| formula | symmetry | system | method | remark | result |
|---|---|---|---|---|---|
| ordered PbSnTe1.25Se0.75 | Cm | - | rev-vdW-DF2 | - | CBM effective mass 0.20 m_0 |
| U2Ir2Sn | P4/mbm | neutral Sn vacancy (VSn), 30 atoms per supercell | LDA+SOC | - | near-Fermi-level density of states (DOS, window half-width ≈ 0.4 eV) 2.019 states/eV per atom; net μ_spin per cell 3.648 Bohr magnetons; largest local spin magnetic moment μ_spin 0.333 Bohr magnetons; maximum absolute local orbital moment 0.654 Bohr magnetons |
| Mg3Ga | Pmmn | - | HSE03 | doubtful | near-Fermi-level density of states (DOS, window half-width ≈ 0.4 eV) 0.356 states/eV per atom |
| CuCoS2 | R-3m | (11-20) facet, 5.0 Å slab | DFT-PBEsol | - | E_vac − EF 5.17 eV |
| Ti3Mo13 | Amm2 | Nb replacing Mo (NbMo) (site 6 of 7), 1-in-26 replacement | optB88-vdW | - | near-Fermi-level density of states (DOS, window half-width ≈ 0.4 eV) 0.641 states/eV per atom |
| Hf6CuTe2 | P-62m | (10-10) surface, 19.5 Å film | vdW-DF3-opt1 | - | E_vac − EF 3.95 eV |
| ordered YMo0.5W0.5As3 | Pm | - | DFT (LDA) | doubtful: it includes the strain energy of another functional's geometry | heat of formation -0.12 eV atom⁻¹ |
| Na3CrCl6 | P-31c | Se replacing Cl (SeCl), 1-in-24 replacement | DFT (r2SCAN) | doubtful | net μ_spin per cell 11 Bohr magnetons; largest local spin magnetic moment μ_spin 2.834 Bohr magnetons |
| WPtAu | P4/nmm | (101) facet, 8.1 Å slab | DFT-PBEsol | - | near-Fermi-level density of states (DOS, window half-width ≈ 0.2 eV) 0.655 states/eV per atom |
| WCo2Ga | P4/mmm | neutral Ga antisite on the W site (GaW), 32 atoms per supercell | DFT (r2SCAN) | - | mean outward NN displacement Δr around the defect -0.005 Å; largest host-atom relaxation distance 0.024 Å |
| In4SbSe3 | I4/mmm | neutral Se vacancy (VSe) (site 1 of 2), 32 atoms per supercell | WC | - | near-Fermi-level density of states (DOS, window half-width ≈ 0.4 eV) 0.312 states/eV per atom |
| Hf3Sn2S2Se8 | P-3m1 | Sb replacing Sn (SbSn), 1-in-6 replacement | r2SCAN+D3(BJ) | - | a-axis length 3.751 Å; c-axis lattice parameter 30.81 Å; average distance from the dopant site to its 6 nearest neighbors 2.697 Å; volume change per atom 0.323 % |
| BeTl2SiTe4 | - | (100) thin film, ~8 Å thick, indexed on the ordered crystal's axes, outermost Te replaced by S | HISS | - | IP 6.54 eV |
| V2PdCu | P4/mmm | neutral Cu vacancy (Vac_Cu), 32 atoms per supercell | AM05 | - | near-Fermi-level density of states (DOS, window half-width ≈ 0.4 eV) 1.071 states/eV per atom |
| Hf2IrCo2 | P4/mbm | (100) facet, 9.9 Å slab | DFT (r2SCAN) | - | E_vac − EF 3.33 eV |
| Ba2OsInO6 | Fm-3m | neutral In vacancy (VIn), 40 atoms per supercell | DFT (r2SCAN) | not the ground state | mean outward NN displacement Δr around the defect 0.117 Å; largest host-atom relaxation distance 0.117 Å |
| MnTi3C2As2 | P3m1 | B substituting for C (next to 3 Mn and 3 Ti), 1 in 8 | DFT-PBEsol | - | substitution energy E_sub 0.15 eV |
| ordered Cd0.625Hg0.25Zn0.125S | Cm | neutral Zn antisite on the Hg site (ZnHg) (site 2 of 2), vs. pure elements, 48 atoms/cell | hybrid DFT (HSE06) | doubtful: it includes the strain energy of another functional's geometry | defect formation energy -1.39 eV |
| Ba2TiO4 (dibarium titanate) | P2_1/c | Hf replacing Ti (HfTi), 1-in-4 replacement | hybrid DFT (HSE06) | - | theoretical largest Eg near the Fermi energy 5.604 eV; theoretical E_gap (HOMO-LUMO) 5.604 eV |
| FeNi4 | - | (100) thin film, thickness ≈ 7 Å, indexed as {211} in the underlying cubic cell, Pt substituted for the outermost Ni | DFT-PBEsol | - | average distance from each atom to its closest neighbor 2.421 Å; vertical height h between the lowest and highest atoms 6.609 Å; separation between a replacement atom and the closest atom in the rest of the thin film 2.498 Å |
| Cu3SbSe4 | I-42m | Mo replacing Cu (MoCu) (site 1 of 2), 16.7% Mo doping | OFR2 | - | near-Fermi-level density of states (DOS, window half-width ≈ 0.4 eV) 0.299 states/eV per atom; spin polarization ratio near the Fermi energy 21.96 %; net μ_spin per cell 0.946 Bohr magnetons; largest local spin magnetic moment μ_spin 0.807 Bohr magnetons |
| In4Ga3As7 | P1 | - | hybrid DFT (HSE06) | - | theoretical largest Eg near the Fermi energy 0.624 eV; theoretical E_gap (HOMO-LUMO) 0.624 eV |
| MnIr2Al4 | - | (0001) thin film, ~13 Å thick, indexed on the ordered crystal's axes, outermost Al replaced by In | r2SCAN+SOC | - | E_vac − EF 4.00 eV |
| Sr2Au3Ag | Cm | (010) facet, 9.4 Å slab | hybrid DFT (HSE06) | - | E_vac − EF 3.29 eV |